First-principles data

With r2SCAN, we obtain for Mg7SiN6 (Ibam) a bulk modulus K of 130 GPa.
Calculations on MgTcGaAl3 (P6322) with r2SCAN yield a ΔH_f of -0.24 eV per atom.